Crystal & Case & Method & Remark & ΔE$_{seg}$ referenced to the film's central layers (negative if exothermic) [eV per La] \\
\hline
a free-standing (101) film of 6 cation layers cut from tetragonal (P42/nmc) ZrO2 & indexed on a 3.6 × 3.6 × 5.2 Å cell, bare, doped with 1 La for Zr and 1 F for O per 45 Å² cell, dopants in the second cation layer & r2SCAN on r2SCAN+rVV10 geometries & the same calculation in r2SCAN+rVV10 missed its lab check & -0.330 \\
polar o-phase (Pca21) HfO$_2$ (010) film with 6 layers of metal ions and vacuum on both sides & polar axis c, 2×1 cell, bare, doped with 1 La for Hf and 1 interstitial H per 53 Å² cell, dopants in the outermost cation layer at the face with the higher vacuum level before doping & r2SCAN on r2SCAN+rVV10 geometries & the same calculation in r2SCAN+rVV10 missed its lab check & -2.087 \\
a free-standing (110) film of 6 cation layers cut from rutile (P42/mnm) TiO2 & 2×1 cell, bare, doped with 1 La for Ti and 1 F for O per 38 Å² cell, dopants in the outermost cation layer & PBEsol on r2SCAN+rVV10 geometries & the same calculation in r2SCAN+rVV10 missed its lab check & -1.491 \\
a free-standing (101) film of 6 cation layers cut from tetragonal (P42/nmc) Hf0.5Zr0.5O2 & indexed on a 3.6 × 3.6 × 5.2 Å cell, Hf and Zr in alternate planes, with 2 H2O taken up on each face, doped with 2 La for Hf and 1 O vacancy per 45 Å² cell, dopants in the outermost cation layer at the face with the higher vacuum level before doping & r2SCAN+rVV10 & this method missed its lab check; includes a lasting rearrangement of the host; the doped film is only metastable with the dopants in the middle & -0.630 \\